VFeTiO5 (Cm, monoclinic) was studied in PET-OMat-S (machine-learned potential), where its lowest ω_opt(Γ) (< 0 if imaginary) equals 125.5 cm-1.
Sc3Al2N5 (R-3m, rhombohedral) was studied in PBE, where its electron band mass equals 0.33 m₀.
Mg3Cd4HgSe8 (Pm) was studied in LDA, where its ΔE_f equals -0.8 eV/atom.
wurtzite AlN was studied in AM05, where its electron band mass equals 0.30 m₀.
Within PBEsol, MgZnO2 (Pmmn, orthorhombic) ((010)-plane biaxial strain: +1%) is found to have a lowest ω_opt(Γ) (< 0 if imaginary) of 124.4 cm-1 and an orientationally averaged electronic relative permittivity ε_r,∞ of 4.135.
Bi3SbTe6 (Pm, monoclinic) (uniaxially strained by -2.4% along [100]) was studied in GFN1-xTB (tight binding), where its V/N equals 30 Å³ per atom.
Within PBEsol, BaNi2As2 (C2/m, monoclinic) ((001)-plane biaxial strain: +1.2%) is found to have a maximum distance from Ba to its first-shell neighbors of 4.162 Å and a lattice strain perpendicular to the (001) planes of -1.053 %.
InGaAlSb3 (P3m1, trigonal) was studied in SevenNet-0 (machine-learned potential), where its polycrystalline shear modulus in the Voigt-Reuss-Hill approximation equals 14.00 GPa, its VRH Young's modulus equals 37.73 GPa, its elastic stiffness coefficient c11 equals 59.65 GPa, its elastic stiffness coefficient c12 equals 32.21 GPa, its elastic stiffness coefficient c13 equals 30.77 GPa and its elastic stiffness coefficient c33 equals 64.58 GPa.
Within HSE06@PBE, an isolated sheet of W2MoS5Se (uniaxially strained by +1% along a shortest lattice vector) (remark: doubtful) is found to have an ionization potential (IP) of 6.0 eV.
Within TPSS, TiRuO4 (P-421m, tetragonal) is found to have a DOS near E_F (about ±0.4 eV) of 0.500 states/eV per atom.
Within r2SCAN+D3(BJ), TiSn2S4Se2 (P3m1, trigonal) (strained +6.75% in shear between [1-100] and [0001]) is found to have a calculated smallest direct gap of 0.540 eV.
AuCuPb4Sn4 (C2, monoclinic) was studied in PET-OMat-S (machine-learned potential) (remark: without LO-TO splitting), where its highest-frequency Γ mode without LO–TO splitting equals 143 cm-1.
Within GLLB-SC, Ga6P5As (Pmm2, orthorhombic) is found to have a calculated band gap of 2.2 eV.
Within PBE, Hf9Mo3CrCo (P63/mmc) is found to have a V/N of 19 Å³ per atom.
Within PBE+U, ScCoNiO4 (Pmc21, orthorhombic) is found to have a lattice parameter a of 3.159 Å, a b-axis lattice constant of 9.778 Å and a lattice constant c of 10.10 Å.
scheelite-type HfGeO4 was studied in PBEsol, where its electron band mass equals 0.73 m₀.
HfTiVN3 (P3m1, trigonal) ((10-10) plane strained biaxially by +1.6%, remaining dimensions unchanged) was studied in AM05, where its DOS near E_F (about ±0.2 eV) equals 0.496 states/eV per atom, its energy relative to the unstrained structure equals 10.60 meV/atom and its avg. in-plane stress (+ = tension) equals 10.46 GPa.
Within PET-MAD-S 1.6 (machine-learned potential), CuPt-ordered Ga2SbAs is found to have a V/N of 26 Å³ per atom.
Within PBE, B31 NiSi ((001)-plane biaxial strain: -1%) is found to have a maximum distance from Ni to its first-shell neighbors of 2.711 Å and a lattice strain perpendicular to the (001) planes of 0.894 %.
Within SevenNet-0 (machine-learned potential), Ru8SiGe3 (P-6m2, hexagonal) is found to have a ΔE_f of -0.2 eV/atom.
PdSn4 (Ccce, orthorhombic) was studied in vdW-DF-C09, where its DOS near E_F (about ±0.2 eV) equals 0.413 states/eV per atom.
ScYGa2N4 (Pm, monoclinic) was studied in HSE06, where its calculated band gap equals 2.9 eV.
Within PBE+rVV10L+U, WMoO6 (Pmm2, orthorhombic) (uniaxially strained by +1.5% along [001]) (remark: doubtful) is found to have a directionally averaged hole effective mass (harmonic mean) of 1.642 m₀.
tetragonal BaTiO3 (P4mm, tetragonal) (uniaxially strained by -0.5% along [001]) was studied in TPSS (remark: doubtful), where its directionally averaged hole effective mass (harmonic mean) equals 1.246 m₀.
Mg6S5Se (P3m1, trigonal) was studied in MACE-MPA-0 (machine-learned potential), where its ΔE_f equals -1.4 eV/atom.
Within PBE+U, TiVO4 (I-4m2, tetragonal) is found to have a DOS near E_F (about ±0.2 eV) of 0.607 states/eV per atom, a spin polarization around the Fermi energy of 100 % and a largest atomic spin magnetic moment of 1.122 Bohr magnetons.
B5P2As2Sb (Imm2) was studied in GFN1-xTB (tight binding), where its bulk modulus B equals 152 GPa.
Within rev-vdW-DF2, Ge2Sb2Te5 (Cm) (+1% biaxial strain in the (001) plane) (remark: doubtful) is found to have an energy relative to the unstrained structure of 1.716 meV/atom.
Within SevenNet-l3i5 (machine-learned potential), ScGa2AlO6 (R3, rhombohedral) (R3 chemical order, 54% hetero-pairs) is found to have a V/N of 10 Å³ per atom.
vacancy-ordered double perovskite Rb2SnCl6 (uniaxially strained by +1.5% along [110]) was studied in PBEsol, where its electron band mass equals 0.49 m₀.
Within MACE-MPA-0 (machine-learned potential), Hg2SSe (P-4m2, tetragonal) ((001)-plane biaxial strain: +0.5%) is found to have a V/N of 29 Å³ per atom.
Within r2SCAN, 2H-SiC (P63mc) is found to have a calculated smallest direct gap of 4.489 eV. Experiment gives SiC (3C, F-43m) a smallest direct gap of 6.0 eV (298 K).